Simulation summary

crystal, symmetry, case, functional, remark, effective defect formation energy in the stoichiometric compound at low temperature [eV]
calcium disilicide, "R-3m, rhombohedral", interstitial Ca (Ca_i), r2SCAN + dilute-defect thermodynamics, not checked against measurements, 4.09